Simulation summary

amorphous InGaZnO₄ (a-InGaZnO₄), O atom (neighbours Ga at 1.89 Å (which has 4 O), In at 2.05 Å (5 O), In at 2.22 Å (5 O); 1.94 Å from the defect) at an O vacancy holding one H (charge -1; as H on metal; the missing O was bonded to 2 In and 1 Ga; nearest metals Ga at 2.1 Å, Ga at 2.3 Å, In at 2.6 Å, In at 2.8 Å and In at 3.5 Å) by r²SCAN (remark: not checked against measurements; a learned potential made the glass; it may ionize in a larger cell; metals trap two of the electrons, and in HSE06 such forms are almost never as stable as charge +1; without the cell's charged background, about 0.2 eV higher per unit of positive charge; with the core hole its sign may differ) → initial-state O 1s binding-energy shift (relative to its element's mean in the defect-free film) 0.05 eV, initial-state O 1s binding-energy shift (relative to the same atom without the defect) 0.70 eV